{"formula": "calcite-type InBO₃", "xc": "PBEsol, with HSE06's band energies", "m*_DOS,h (HSE06 bands) [m_0]": 5.84, "electron mobility perpendicular to the c axis in a tetragonal, trigonal or hexagonal crystal [cm²/(V s)]": 82, "μ(m*_DOS/m0)^(3/2) for electrons [cm²/(V s)]": 22, "mobility of electrons along the unique axis c of a uniaxial crystal [cm²/(V s)]": 50}